Computed values

crystal & system & theory & remark & result \\
\hline
Ru(0001), with a quarter layer of O in hcp hollows (2×2) & C atom (bonded to H and 2 C) of intact adsorbed acetylacetone (enol), coverage 0.99 per nm² & RPBE ΔSCF on r²SCAN+rVV10 geometries & its lab check passed, but had no case like this & C 1s binding energy (referenced to the Fermi level, calibrated to one measured line) 284.27 eV \\
gaseous tetrakis(ethylmethylamido)tin (Sn(NEtMe)4) & C atom (bonded to 3 H and C; one of 4 alike), isolated molecule & HSE06 ΔSCF on r²SCAN+rVV10 geometries & - & C 1s binding energy (referenced to the vacuum level, calibrated to one measured line) 290.06 eV; shift in C 1s core ionisation energy relative to carbon attached to 4 H in CH$_{4}$ gas -0.78 eV \\
bare (110)-oriented tungsten surface & C atom (bonded to 3 H and C; C-C 1.51 Å) of intact adsorbed acetone, at a coverage of 0.88/nm² & r²SCAN ΔSCF on r²SCAN+rVV10 geometries & its lab check passed, but had no case like this & C 1s binding energy (referenced to the Fermi level, calibrated to one measured line) 284.47 eV \\
bare CoSi$_{2}$(111) slab whose topmost trilayer is Si–Co–Si & C atom (in CO; bonded to O, and to Co of the surface) of reacted Mo(CO)6 (split into C5MoO5 (on Co and Si) and CO (on Co)), at a coverage of 0.91/nm² & r²SCAN ΔSCF on r²SCAN+rVV10 geometries & its lab check passed, but had no case like this; other products may be lower & C 1s binding energy (referenced to the Fermi level, calibrated to one measured line) 285.98 eV \\